DFT results

With optB88-vdW, we obtain for NbWMo (Fmm2) a near-Fermi-level density of states (DOS, window half-width ≈ 0.2 eV) of 0.503 states/eV per atom and a Fermi-surface average of v_F of 8.113 10⁵ m/s. Calculations on MgZnCu (Imma, orthorhombic) (uniaxial strain ∥ [100]: +1.2%) with r²SCAN yield a near-Fermi-level density of states (DOS, window half-width ≈ 0.2 eV) of 0.218 states/eV per atom. Calculations on CoCuSi2 (Pmc21) (+2.25% biaxial strain in the (001) plane) with LDA yield a near-Fermi-level density of states (DOS, window half-width ≈ 0.2 eV) of 0.329 states/eV per atom. With GGA-PBEsol, we obtain for TaWC2 (R-3m, rhombohedral) a near-Fermi-level density of states (DOS, window half-width ≈ 0.2 eV) of 0.389 states/eV per atom and a Fermi-surface average of v_F of 7.215 10⁵ m/s. Calculations on TaW6 (C2/m, monoclinic) ((001) plane strained biaxially by -3.6%, remaining dimensions unchanged) with r2SCAN+SOC (remark: doubtful: the k-mesh, or the interpolation on it, may be too coarse) yield a near-Fermi-level density of states (DOS, window half-width ≈ 0.2 eV) of 0.354 states/eV per atom. With r²SCAN, we obtain for Au2Cu2In3Sn (Pmm2, orthorhombic) (ε_biax = +1% in the (001) plane) a near-Fermi-level density of states (DOS, window half-width ≈ 0.2 eV) of 0.317 states/eV per atom, an E_strain of 1.212 meV per atom and an average of the two in-plane principal stresses (tension taken as positive) of 1.008 GPa. Calculations on Ag3Sb (Pm-3m, cubic) with GGA-PBE yield a near-Fermi-level density of states (DOS, window half-width ≈ 0.2 eV) of 0.303 states/eV per atom and a Fermi-surface average of v_F of 10.30 10⁵ m/s. Calculations on PbSi4 (Cm) (on the lattice of SnSi4) with GGA-PBEsol yield a near-Fermi-level density of states (DOS, window half-width ≈ 0.2 eV) of 0.146 states/eV per atom. With GGA-PBE, we obtain for iron (Fe) (Fm-3m, cubic) (remark: doubtful) a near-Fermi-level density of states (DOS, window half-width ≈ 0.2 eV) of 1.733 states/eV per atom, a Fermi-surface average of v_F of 3.572 10⁵ m/s, a Hill shear modulus of 172.4 GPa, a polycrystalline Young's modulus (Hill) of 430.8 GPa, a C11 of 424.9 GPa and a C12 of 216.8 GPa. As measured, Fe (α, Im-3m) has a shear modulus of 82 GPa (293 K) and a Young's modulus of 200 GPa. With r²SCAN, we obtain for La2MoN2O2 (P-6m2) (at 2.5 GPa) a near-Fermi-level density of states (DOS, window half-width ≈ 0.2 eV) of 0.131 states/eV per atom and a maximum site-projected spin moment of 0.747 μB. With GGA-PBE, we obtain for Ti3Cr2N5 (C2/m) (-0.8% biaxial strain in the (010) plane) a near-Fermi-level density of states (DOS, window half-width ≈ 0.2 eV) of 0.372 states/eV per atom, a degree of spin polarisation around E_F of -10.39 % and a maximum site-projected spin moment of 2.338 μB. Calculations on AuIn4 (Ccce) (-2% biaxial strain in the (010) plane) with r²SCAN yield a near-Fermi-level density of states (DOS, window half-width ≈ 0.2 eV) of 0.394 states/eV per atom and an average of the two in-plane principal stresses (tension taken as positive) of -0.938 GPa.